At the HSEsol level, VMo4GeSi2 (I4/mcm) shows a computed bandgap of 0.00 eV.